Computed values

r2SCAN gives a (110)-oriented surface of gold silver antimonide Au4Ag7Sb [C2/m, #12] (slab thickness = 11.2 Å) a work function of 4.53 eV. r2SCAN predicts that a slab cut parallel to the (100) plane of palladium nickel phosphide PdNiP (ca. 14 Å thick, in the ordered crystal's own setting, outermost Ni sites occupied by Mn) has a work function of 4.59 eV. LDA gives a (11-20)-oriented surface of intermetallic Ba2NiCu [R3m, #160] (slab thickness = 6.4 Å) (remark: doubtful) a work function of 1.55 eV. HSE06 gives a (110)-oriented surface of intermetallic Ta2WCu [P4/mmm, #123] (slab thickness = 9.2 Å) a work function of 4.84 eV. r2SCAN predicts that a (101)-oriented surface of intermetallic MoCuAl4 [P4/mmm, #123] (slab thickness = 13.5 Å) (remark: doubtful: the cells may differ in a second way, such as a distortion that only some of them made, so their differences needn't come from the stated change) has a work function of 4.18 eV. HSEsol gives a (001)-oriented surface of intermetallic Ta2Nb9 [C2/m, #12] (slab thickness = 6.2 Å) a work function of 3.76 eV. optB88-vdW predicts that a (110)-oriented surface of intermetallic Zr3Pd2Al [P4/mmm, #123] (slab thickness = 8.5 Å) has a work function of 3.57 eV. HSE06 predicts that a (101)-oriented surface of intermetallic Nb2Co [I4/mcm, #140] (slab thickness = 3.8 Å) has a work function of 4.01 eV. PBEsol predicts that the (100) surface of PtPdZn4 [C2/m] (12.2 Å film) has a work function of 3.97 eV. PBEsol predicts that a (110)-oriented surface of intermetallic AuCu [Pm-3m, #221] (slab thickness = 4.3 Å) has a work function of 5.09 eV. r2SCAN predicts that a (100)-oriented surface of VSiSb [P4/nmm, #129] (slab thickness = 7.0 Å) has a work function of 4.33 eV. r2SCAN predicts that a (11-20)-oriented surface of intermetallic Ru2Ir2CuAl3 [R-3m, #166] (slab thickness = 6.3 Å) has a work function of 4.89 eV. r²SCAN+D3(BJ)-ATM predicts that a (11-20)-oriented surface of intermetallic SrMgPd4Sn2 [R-3m, #166] (slab thickness = 4.5 Å) has a work function of 3.75 eV. r2SCAN predicts that a (010)-oriented surface of platinum nickel silicide PtNi3Si4 [P2_1/m, #11] (slab thickness = 6.8 Å) has a work function of 4.80 eV. HSE06 gives a (101)-oriented surface of intermetallic LaY4Ag [P4/mmm, #123] (slab thickness = 10.4 Å) a work function of 3.01 eV. PBEsol gives a (010)-oriented surface of titanium vanadium silicide Ti2VSi3 [Amm2, #38] (slab thickness = 9.3 Å) a work function of 4.50 eV. PBEsol gives a (100)-oriented surface of calcium palladium gallium germanide CaPdGa2Ge [I4mm, #107] (slab thickness = 4.1 Å) a work function of 3.89 eV. HSE06 gives the (101) surface of Ti4IrAu [P4/mmm] (11.6 Å film) a work function of 3.22 eV. HISS predicts that the (010) surface of Hf2CoAu [P21/m] (8.3 Å film) has a work function of 3.97 eV. r²SCAN-L gives a (001)-oriented surface of intermetallic SrZn [Pnma, #62] (slab thickness = 9.3 Å) a work function of 2.64 eV. LDA predicts that a (110)-oriented surface of intermetallic SrY2Ni4Ga2 [C2/m, #12] (slab thickness = 7.6 Å) has a work function of 3.58 eV. r2SCAN predicts that a sheet of OsTlOCl4 [C2/m] (1 layer) (remark: doubtful) has a work function of 6.64 eV. BEEF-vdW predicts that a (010)-oriented surface of intermetallic HfCo6Zn5 [Cmmm, #65] (slab thickness = 6.1 Å) has a work function of 4.83 eV. PBEsol predicts that a slab cut parallel to the (100) plane of intermetallic ZrAgAl (roughly 11 Å in thickness, outermost Ag sites occupied by Pd) has a work function of 3.96 eV. r2SCAN gives a (100)-oriented surface of schreibersite (Fe2NiP) (slab thickness = 8.9 Å) a work function of 4.44 eV. HSE06 gives a (110)-oriented surface of intermetallic Sc5Ru4Au [P4/mmm, #123] (slab thickness = 9.1 Å) a work function of 3.96 eV. r²SCAN+rVV10 gives a (010)-oriented surface of titanium platinum germanide TiPtGe2 [Pmc2_1, #26] (slab thickness = 19.3 Å) a work function of 4.89 eV. PBEsol gives a (10-10)-oriented surface of intermetallic MgYNi2Ga2 [P-3m1, #164] (slab thickness = 3.6 Å) a work function of 4.34 eV. HSE06 predicts that the (110) surface of VW2GeSi5 [I4mm] (4.5 Å film) has a work function of 4.49 eV. PBEsol predicts that a slab cut parallel to the (100) plane of yttrium rhodium silicide Y2RhSi2 (ca. 13 Å thick, in the ordered crystal's own setting, outermost Y sites occupied by Sc) has a work function of 3.80 eV. PBEsol gives the (11-20) surface of Co3PtCu3 [R3m] (3.8 Å film) a work function of 4.78 eV. HISS predicts that a (100)-oriented surface of intermetallic HfTa2Al2 [P4/mbm, #127] (slab thickness = 10.7 Å) has a work function of 4.17 eV.